Simulation summary

r2SCAN gives BiPd$_4$As in C2/c a cell volume per atom of 17.6 Å³/atom.

r²SCAN+rVV10 gives Tb6IrI10 in No. 2 a cell volume per atom of 36.8 Å³/atom.

r²SCAN+rVV10 predicts that BaTeCl$_6$ in C2/m has a cell volume per atom of 28.2 Å³/atom.

r2SCAN predicts that Hf6WSb2 in P-62m has a cell volume per atom of 21.4 Å³/atom.

r²SCAN+rVV10 gives HfHgRb$_2$I$_6$ in R$\bar{3}$ a cell volume per atom of 43.1 Å³/atom.

r2SCAN gives Ba2ScAlO5 in Cm a cell volume per atom of 15.6 Å³/atom.

r2SCAN gives Zr20Sn13 in P2/m a cell volume per atom of 22.8 Å³/atom.

r2SCAN predicts that Ir$_3$RuCa$_2$Ge$_4$ in P$\bar{4}$m2 has a cell volume per atom of 18.0 Å³/atom.